Formula; Symmetry; Case; Method; Result
AgPd4Sn; F-43m, #216; on the lattice of AgCu4Sn; DFT-r2SCAN; "Poisson's ratio (Hill) 0.403; longitudinal wave velocity of the polycrystalline aggregate 5.875 km/s; polycrystalline transverse sound velocity 2.369 km/s; θ_D from elastic constants 329.8 K"
SrPbSn2O6; I-42m, #121; +3% biaxial strain in the (100) plane; LAK; atomic volume 14.1 Å³/atom